Formula & Symmetry & Case & Functional & Remark & Result \\
\hline
Na3BaLuSe4 & P-43m & +1% axial strain in the [001] direction & DFT-PBEsol & - & effective mass of electrons 0.30 mₑ \\
Pb3ZrHf2O9 & Cmmm & - & DFT-r2SCAN & doubtful & effective mass of electrons 0.29 mₑ \\
K4ZnAsP & R3m & uniaxially strained by +3% along [11-20], zero transverse strain & DFT-PBE & - & effective mass of electrons 0.26 mₑ \\
HfSi3O8 & C2 & - & DFT-PBEsol & doubtful & harmonic mean of the directional hole effective masses 2.232 mₑ \\